Simulation summary

Compound, Symmetry, Theory, Remark, Formation energy [eV per atom]
tetragonal TiAgZnGa, "P4mm, No. 99", optB86b-vdW, -, -0.20
tetragonal CoNi2Ga3, "P4/mmm, No. 123", r²SCAN+rVV10, -, -0.31
rhombohedral LaRuGe2, "R-3m, No. 166", r2SCAN, -, -0.66
orthorhombic Ta4CuNiAl4, "Amm2, No. 38", r²SCAN+rVV10, doubtful: it includes the strain energy of another functional's geometry, -0.28
Mo3Cu, Cmmm, r2SCAN, -, 0.16
tetragonal Ba2Pb2P2O, "I4/mmm, No. 139", GAM, -, -0.51
monoclinic Na2In2OSe3, "C2, No. 5", r2SCAN, -, -1.16
rhombohedral InYTe2, "R3m, No. 160", LAK, doubtful: it includes the strain energy of another functional's geometry, -1.08
trigonal LaGeTaO6, "P-31c, No. 163", r²SCAN+D3(BJ)-ATM, -, -2.94
orthorhombic CaNiS2, "Cmcm, No. 63", LDA, doubtful: it includes the strain energy of another functional's geometry, -1.27
tetragonal Au2HgSiSe4, "I-42m, No. 121", LDA, -, -0.11
monoclinic Ba4AlGaTe8, "Pm, No. 6", PET-OMat-S (machine-learned potential), -, -1.18
Mg2Cd3S5, Imm2, r2SCAN, -, -1.16
tetragonal Yb2ScInO, "P4/mmm, No. 123", OFR2, -, -1.67
trigonal RbK3Na2As2, "P3m1, No. 156", r²SCAN+SOC, -, -0.50
rhombohedral Zn5S2Te3, "R3m, No. 160", PET-OMat-S (machine-learned potential), -, -0.54
monoclinic BaCuScSe3, "P2_1/m, No. 11", PET-MAD-S 1.6 (machine-learned potential), -, -1.73
cubic Cd6TiO8, "Fm-3m, No. 225", MS0, -, -1.50
trigonal SbAuNiSn, "P3m1, No. 156", PBEsol, -, -0.24
BaSrS2O8, R-3, r²SCAN+D3(BJ), -, -2.46
BaSr2Te3, P-3m1, PBEsol, -, -1.76
rhombohedral Rb4ZnP2, "R-3m, No. 166", PBEsol, -, -0.36
triclinic Y4Se5S, "P-1, No. 2", SCAN+rVV10, -, -2.18
trigonal CaScPt2Ga2, "P-3m1, No. 164", r²SCAN+rVV10, doubtful: it includes the strain energy of another functional's geometry, -1.05